## rearranged form of bare monoclinic HfO2(001), then modified (O replaced by 2 F: 0.9 per nm²), recoil ejection of HfF from the surface, kick along the outward normal to the group HfF as a whole with ligands that it shared with its neighbours, which has 5 Hf-O and 1 F-Hf bonds to the surface and whose Hf lies 1.20 Å below the highest atom, 1.06 nm² cell at 0 K, one trajectory after a recoil of 18.98 eV, the departing fragment being the kicked atoms with any ligands that hung on them, less any that have broken away
r2SCAN molecular dynamics results
local magnetic moment of the ejected fragment (atomic spheres) at 120.42 fs: 0.00 μB
local magnetic moment of the ejected fragment (atomic spheres) at 151.15 fs: 0.00 μB
local magnetic moment of the ejected fragment (atomic spheres) at 185.5 fs: 0.00 μB
local magnetic moment of the ejected fragment (atomic spheres) at 226.62 fs: 0.01 μB
local magnetic moment of the ejected fragment (atomic spheres) at 271.46 fs: 0.02 μB

## alpha-cristobalite SiO2 (101) surface carrying 4.9 × 10¹⁴ single silanols/cm², band of the symmetric Al-C stretch of CH3 bonded to Al (the lower in wavenumber of 2 such; one mode per cell) at the reacting site after the step O-SiMe3* + Al2Me6 → O-Al2Me5* + SiMe4 (earlier: SiMe3(NMe2) binds at O-H and loses NMe2 as HNMe2), 1.6 nm² per periodic cell
PBEsol results
remark: the product may have lower forms
d_avg of the bonds involved in the stretching mode: 1.967 Å